Compound & Case & Method & Remark & FE switching barrier height [meV per 4-atom cell] \\
\hline
SnS-type Janus monolayer PbGeTe2 having Ge–Te atoms on the top face and Pb–Te atoms on the bottom face & coherent reversal path at constant lattice & HSE06 on r2SCAN+rVV10 geometries & not checked against measurements; not at this method's own saddle & 92.95 \\